Computed values

Q: What does G0W0@ωB97X-D3(BJ)//ωB97X-D3(BJ) give for gaseous CoCp(CO)(PH3) (name: carbonyl(cyclopentadienyl)(phosphine)cobalt) (remark: not checked against measurements)?
A: The binding energy of occupied level 1 (counted from the highest, with levels of like energy grouped) is 6.7 eV, the binding energy of occupied level 2 (counted from the highest, with levels of like energy grouped) is 6.9 eV, the binding energy of occupied level 3 (counted from the highest, with levels of like energy grouped) is 7.5 eV, the binding energy of occupied level 4 (counted from the highest, with levels of like energy grouped) is 8.7 eV, the binding energy of occupied level 5 (counted from the highest, with levels of like energy grouped) is 9.2 eV and the binding energy of occupied level 6 (counted from the highest, with levels of like energy grouped) is 9.3 eV.